DFT results

With rSCAN, we obtain for ScAgCd$_{2}$ [#225] an E$_{f}$ of -0.2 eV/atom.
With DFT (LDA), we obtain for TiSn2 [I4/mcm] (remark: doubtful: it includes the strain energy of another functional's geometry) an E$_{f}$ of -0.3 eV/atom.
With DFT (PBEsol), we obtain for MgZn$_{3}$S$_{4}$ [#215] an E$_{f}$ of -1.0 eV/atom.
With DFT (LDA), we obtain for Ti$_{2}$MnIr$_{2}$CuGa$_{2}$ [#115] (remark: doubtful: it includes the strain energy of another functional's geometry) an E$_{f}$ of -0.6 eV/atom.
Calculations on PbZn$_{4}$S$_{2}$Se$_{3}$ [#160] with DFT (LDA) (remark: doubtful: it includes the strain energy of another functional's geometry) yield an E$_{f}$ of -0.6 eV/atom.
Calculations on InGa$_{5}$Sb$_{6}$ [#156] with DFT (r2SCAN) yield an E$_{f}$ of -0.2 eV/atom.
Calculations on K$_{2}$HSCl [#11] with DFT (PBEsol) yield an E$_{f}$ of -1.3 eV/atom.
With PET-MAD-S 1.6 (machine-learned potential), we obtain for MgZn$_{2}$S$_{2}$Se [#119] an E$_{f}$ of -1.2 eV/atom.
With DFT (PBEsol), we obtain for Sc$_{3}$Co$_{2}$PdAg$_{3}$Zn$_{3}$ [#44] an E$_{f}$ of -0.3 eV/atom.
Calculations on RuRh$_{3}$ [#47] with PET-MAD-S 1.6 (machine-learned potential) yield an E$_{f}$ of 0.0 eV/atom.
With PET-OMat-S (machine-learned potential), we obtain for InAl4N2As3 [R3m] an E$_{f}$ of -0.4 eV/atom.
Calculations on CaIrCu [Imma] with vdW-DF-cx (remark: doubtful: it includes the strain energy of another functional's geometry) yield an E$_{f}$ of -0.3 eV/atom.